Calculated properties

diffusion of W along the (20-21)[1-210] symmetric tilt GB in hcp Ru by RPBE (remark: the same calculation in r2SCAN missed its lab check) => substitutional tungsten energy relative to the most stable tungsten state there 0.00 eV, energy of the W–vacancy pair on the Ru lattice sites above the W ground-state configuration there 1.73 eV